{"formula": "HfTi2ZrO8", "sg": "P422, #89", "xc": "r2SCAN meta-GGA", "E_form [eV per atom]": -3.6}
{"formula": "Ni2InBi", "sg": "Pmn2_1, #31", "xc": "r2SCAN meta-GGA", "density of states within about 0.2 eV of the Fermi energy [states/eV per atom]": 0.554}
{"formula": "TaSb2", "sg": "C2/m", "case": "(001) surface, 21.4 Å film", "xc": "DFT (PBEsol)", "surface energy σ [J/m^2]": 1.8}
{"formula": "PtNi2 (001)", "sg": "Immm, #71", "case": "15.5 Å thick film", "xc": "r2SCAN meta-GGA", "net spin moment [μ_B/atom]": 0.7}
{"formula": "Ni3S4 (trinickel tetrasulfide)", "sg": "I4_1/amd, #141", "case": "neutral Ni monovacancy (VNi) (4-fold site), cell size N_atoms = 28", "xc": "DFT (PBEsol)", "density of states within about 0.4 eV of the Fermi energy [states/eV per atom]": 0.564}
{"formula": "TiS2 (titanium disulphide)", "sg": "P6_3/mmc, #194", "xc": "r2SCAN meta-GGA", "remark": "doubtful", "density of states within about 0.2 eV of the Fermi energy [states/eV per atom]": 0.195}
{"formula": "α-cristobalite SiO2", "sg": "P41212", "case": "(001) surface, 5.2 Å film", "xc": "DFT (PBEsol)", "remark": "doubtful", "slab thickness between the outermost nuclei [Å]": 4.128}
{"formula": "FeCoSi4", "sg": "C2/m, #12", "xc": "DFT (PBEsol)", "remark": "doubtful: the cell's symmetry or starting geometry may have kept it from a lower structure", "E_form [eV per atom]": -0.5}
{"formula": "MnFeTe2 (10-10)", "sg": "P-3m1, #164", "case": "3.5 Å thick film", "xc": "DFT (PBEsol)", "WF [eV]": 4.6}
{"formula": "Hg2Zn3S2Se3", "sg": "Cm", "case": "Ga substituting for Hg (next to 3 S and 1 Se), 1 in 6", "xc": "revPBE", "remark": "doubtful: the moment doesn't fit the electron count, so bands are partly filled on this k-mesh", "calculated energy gap between occupied and unoccupied states [eV]": 0.000}
{"formula": "TiWCu4", "sg": "F-43m", "case": "Ta substituting for W, 12.5% Ta", "xc": "DFT (PBE)", "density of states within about 0.4 eV of the Fermi energy [states/eV per atom]": 1.106, "spin polarization near E_F [%]": -9.71, "total spin moment m_s of the cell [Bohr magnetons]": 14.2, "largest local magnetic moment (spin contribution) [Bohr magnetons]": 0.718}
{"formula": "CoNiSi4 (101)", "sg": "P4/mmm, #123", "case": "12.3 Å thick film", "xc": "DFT (PBEsol)", "WF [eV]": 5.0}
{"formula": "NaBS2 (sodium metathioborate)", "sg": "P2_1/c, #14", "case": "neutral Na monovacancy (VNa), cell size N_atoms = 32", "xc": "DFT (PBEsol)", "remark": "doubtful: the moment doesn't fit the electron count, so bands are partly filled on this k-mesh", "total spin moment m_s of the cell [Bohr magnetons]": 0.675, "largest local magnetic moment (spin contribution) [Bohr magnetons]": 0.106}
{"formula": "ferroelectric lithium metaniobate (11-20)", "sg": "R3c, #161", "case": "5.2 Å thick film", "xc": "DFT (PBE)", "⟨d_NN⟩ [Å]": 1.879, "slab thickness between the outermost nuclei [Å]": 4.434, "minimum interatomic distance [Å]": 1.775}
{"formula": "Ta2W2GeSi7", "sg": "Cm, #8", "case": "neutral interstitial N (N_i), cell size N_atoms = 36", "xc": "DFT (PBEsol)", "density of states within about 0.4 eV of the Fermi energy [states/eV per atom]": 0.256}
{"formula": "InSb (indium monoantimonide)", "case": "slab model of the (110) surface, thickness ~9 Å, As replacing the outermost Sb atoms", "xc": "DFT (PBEsol)", "ionization potential (IP) [eV]": 4.8}